According to ωB97M-V//ωB97X-D3(BJ), gas-phase elimination of atomic sulfur from WSF4⁺ yielding WF4⁺ (remark: not checked against measurements) has a ΔE_diss(0 K) of 2.67 eV.
According to r²SCAN, cleavage along a (10-10) plane decorated with N interstitials in aluminum nitride (space group P63mc) (wurtzite structure, 1.62 N per nm² or 1 per 4 primitive cells of the plane, neutral cell, cut between atomic planes 1.79 Å apart, with Al and N outermost on both sides, with N in the crystal before cleaving) (remark: on a k-mesh that may miss the band edges) has a calculated band gap including any defect levels of 1.16 eV.
According to RPBE//r2SCAN+rVV10, the reaction BuSH → SBu* + H* (by S-H scission; BuSH = butanethiol) on bare Pt(111) (1.07 nm² cell) (remark: r2SCAN+rVV10 missed its lab check on barriers; its electronic state is in doubt) has an activation barrier from the adsorbed state of 0.27 eV and a TS energy relative to separated reactants of -0.06 eV.
At the r2SCAN-D4//ωB97X-D3(BJ) level, the gas-phase electron–CrOBr3 collision process yielding the CrBr3⁺ fragment ion, a neutral O atom and 2 free electrons (remark: not checked against measurements; a ground state's spin is unsure) shows a thermochemical threshold Eth(0 K) of 14.02 eV.
At the r2SCAN-D4//ωB97X-D3(BJ) level, the electron-induced ion-pair dissociation of gaseous CF3CH2OH into OH⁻ and rearranged CF3CH2⁺ (parent molecule: 2,2,2-trifluoroethanol) (remark: not checked against measurements) shows a thermochemical threshold Eth(0 K) of 11.17 eV.
At the scalar-relativistic MP2 level, a two-atom system of uncharged Na and As in free space (lowest-lying state found, measured from the free-atom dissociation limit) (remark: not checked against measurements) shows an interatomic potential at 0.2 Å of 6959.6 eV, an interatomic potential at 0.25 Å of 4422.6 eV, an interatomic potential at 0.3 Å of 2898.8 eV, an interatomic potential at 0.35 Å of 1966.3 eV, an interatomic potential at 0.4 Å of 1375.4 eV and an interatomic potential at 0.45 Å of 990.7 eV.
At the rev-vdW-DF2 level, the reaction Ru(tmm)(CO)3* → Ru(tmm)(CO)2* + CO* on Ru(0001) precovered with 5.0 O per nm² (1.59 nm² cell, tmm: trimethylenemethane) (remark: this method missed its lab check on clean surfaces' barriers) shows an activation energy from the adsorbed reactant of 0.12 eV and an ETS relative to the gas-phase reactant of -2.45 eV.
At the r2SCAN-D4/SMD//B3LYP-D4 level, HF-induced Si–N scission of Si(OSiH3)(NH2)2-NHSiH3 (SiON cluster model) in water (3 additional explicit water molecules, 1 M etchant, associative mechanism) (remark: this method missed its lab check; in ωB97M-V/SMD it lies below a neighboring minimum, so is no barrier from that side) shows a ΔG‡ for H transfer via TS3 measured from the separated reactants at 25 °C of -39.2 kJ mol⁻¹.
At the ωB97M-V//PBE0-D3(BJ) level, the gas-phase reaction Ta(NtBu)(OMe)3 → Ta(NtBu)(OMe)2 + OMe (remark: not checked against measurements) shows a bond dissociation energy at 298 K (as an enthalpy) of 465.3 kJ mol⁻¹, a reaction Gibbs free energy at 298 K and 1 bar of 403 kJ mol⁻¹, a reaction Gibbs free energy at 500 K and 1 bar of 360 kJ mol⁻¹ and a reaction Gibbs free energy at 700 K and 1 bar of 316 kJ mol⁻¹.
At the r²SCAN level, Cl_O in amorphous In-Ga-Zn-O (In:Ga:Zn = 3:2:1) (O site originally coordinated by Ga (1.82 Å), Zn (1.88 Å) and In (2.14 Å)) (remark: a learned potential made the glass; not checked against measurements; one site in one model) shows an energy change on filling the oxygen vacancy from ½Cl2 (charge 0 before and +1 after, Fermi level at the conduction band edge, negative if favourable) of -1.78 eV and an energy change on filling the oxygen vacancy from ½Cl2 (charge +2 before and +1 after, Fermi level at the conduction band edge, negative if favourable) of -1.38 eV.
At the HSE06 level, a complex of the oxygen vacancy and substitutional lithium on the zinc site in IGZO (space group P2/m) (Ga and Zn ordered in rows, charge 0, spin 1/2, on the O site with 3 In and 1 Zn at a mean 2.12 Å, about Cs symmetry, nucleus: Ga with 5 O at 1.86 to 2.14 Å, 3.61 Å from the atom with the most spin, mean of 2 alike) (remark: this charge is never the stable one; the isotropic part lacks core polarization) shows a smallest-magnitude principal value of the ⁶⁹Ga hyperfine tensor of 58.6 MHz, an intermediate-magnitude principal value of the ⁶⁹Ga hyperfine tensor of 58.9 MHz and a ⁶⁹Ga principal hyperfine coupling constant (largest in magnitude) of 63.5 MHz.
According to PBEsol ΔSCF on r2SCAN+rVV10 geometries, a surface Ga atom (bonded to 4 N; 2.7 Å below the surface's top heavy atom; one of 6 alike) of GaN(10-10), with one NH2 on each top Ga and one H on each top N (remark: its lab check passed, but had no case like this) has a ΔBE(Ga 2p3/2) vs. the substrate peak of 0.22 eV.
At the ωB97X-D3(BJ) level, gaseous Zn(O2CH)2⁺ (doublet, rearranged, cation of: bis(formato)zinc) shows a shortest Zn–O distance of 1.914 angstrom.
At the rev-vdW-DF2 on r2SCAN+rVV10 geometries level, one CO2 molecule on free-standing monolayer h-BN with a triangular nine-atom hole (six B and three N) whose 9 rim atoms each carry one H (remark: r2SCAN+rVV10 missed its lab check on the few such cases measured; partly strain, at r2SCAN+rVV10's lattice constant; only a gas that has settled in a well meets a barrier) shows a potential energy at the permeation saddle point relative to infinite gas–sheet separation of -0.053 eV.
At the transition-state theory on r2SCAN+rVV10 level, a single Ti adatom on Cu(111) (remark: this method missed its lab check on barriers; only a scale, as the barrier is under 3 kT) shows a single-path hopping rate in the most favorable direction at 25 °C of 1.2e+12 s⁻¹, a single-path hopping rate in the most favorable direction at 100 °C of 1.3e+12 s⁻¹, a single-path hopping rate in the most favorable direction at 250 °C of 1.4e+12 s⁻¹ and a single-path hopping rate in the most favorable direction at 400 °C of 1.4e+12 s⁻¹.
According to r2SCAN+rVV10//rev-vdW-DF2, AlH3(N(CH3)3)* → AlH3* + N(CH3)3* on the Rh(111) surface (remark: this method puts whole depositions too far uphill; the slab's lower magnetic state isn't used) has an energy of reaction with all species adsorbed separately of 0.40 eV.
At the r²SCAN level, fcc iridium (111) surface with one adsorbed oxygen atom per cell (surface cell area 102 Å²) (remark: not checked against measurements) shows a k∥-conserving fraction of electron reflection of 0.70 and an interband reflection probability of electrons of 0.46.
According to r2SCAN ΔSCF on r2SCAN+rVV10 geometries, a C atom (bonded to 3 H and Si; one of 4 alike) of intact adsorbed SiMe3(NHSiMe3) on clean c-TaN(100) with a distorted structure (areal coverage of 0.65 per square nanometer) (remark: not checked against measurements; the thin slab distorts; the surface is metastable, as it has a lower form; the slab is probably too thin, so it may be 0.4 eV off; at best metastable, as a reacted form is lower) has an initial-state part of the C 1s shift (relative to C bonded to 3 H and Si in gaseous SiMe3(NHSiMe3), after adding the adsorbate-free surface's work function) of 1.19 eV.
According to r2SCAN+rVV10, antipolar orthorhombic (Pbca) ZrO2 with Si on 12.5% of the cation sites, with the dopants filling adjacent cation planes in turn, normal to the polar phase's c axis (unstrained Zr28Si4O64 supercell) has a mean Bader charge on Si atoms of 3.30 e, a mean Bader charge on Zr atoms of 2.69 e and a mean Bader charge on O atoms of -1.38 e.
According to r2SCAN with a full core hole, an O atom (neighbours Zn at 1.89 Å (which has 4 O), Zn at 1.91 Å (4 O), Zn at 2.07 Å (3 O), In at 2.21 Å (7 O); 2.88 Å from the defect) at an O vacancy (charge 0; the missing O was bonded to 1 In and 3 Zn; nearest metals In at 1.5 Å, Zn at 1.5 Å, Zn at 2.4 Å, Zn at 2.9 Å and In at 3.5 Å) in amorphous 5:1:6 indium-gallium-zinc oxide (1 eV broadening, energies calibrated against the measured ZnO peak) (remark: such values missed their lab check; a learned potential made the glass; it may ionize in a larger cell) has an oxygen K-edge XAS onset (0.25 Mb cross-section threshold) of 532.17 eV, a center of mass of the O K-edge XAS spectrum between 528 and 548 eV of 538.81 eV, an E_peak (O K-edge XAS, peak 1 of 4) of 534.0 eV, a position of the 2nd of 4 oxygen K-edge absorption peaks of 539.1 eV, an energy position of peak 3 of 4 in the O K-edge absorption spectrum of 544.4 eV and an energy of the 4th of 4 peaks in the oxygen K-edge X-ray absorption spectrum of 546.5 eV.
According to ωB97M-V//ωB97X-D3(BJ), the gas-phase dissociative electron attachment e⁻ + InMe(PH3) → InMe⁻ + PH3 (remark: not checked against measurements) has a thermochemical threshold Eth(0 K) of 0.02 eV.
At the r2SCAN+rVV10 level, non-polar orthorhombic (Pbcn) HfO2 with Zr on 75% of the cation sites, with the dopants filling adjacent cation planes in turn, normal to the polar phase's b axis (unstrained Zr24Hf8O64 supercell) (remark: not checked against measurements) shows a ΔE relative to the polar Pca2_1 phase of 98.8 meV per formula unit.
At the r²SCAN level, a freestanding 0.78-nm-diameter nanowire oriented along the [111] direction of scandium trialuminide (space group Pm-3m) (20 atoms/cell, cell formula Al15Sc5) (remark: this method missed its lab check on elements' work functions; magnetic here, unlike the bulk, perhaps spuriously) shows a workfunction ϕ of 3.84 eV.
At the r2SCAN on r2SCAN+rVV10 geometries level, the Gd-for-Hf substitution at a (011)-plane 90° domain wall with head-to-tail polarization in the Pca2_1 phase of HfO2 (twinning by the b/c axis swap (a,c,b), defect in charge state -1 located at (0, 0, 0) in the cell of the nonpolar parent structure, one per 74 Å² of twin wall) (remark: not checked against measurements; the periodic cell distorts the wall's potential step; uncorrected for its images' field, which can attract the wall) shows an absolute difference in defect energy between the two domains of 0.000 eV.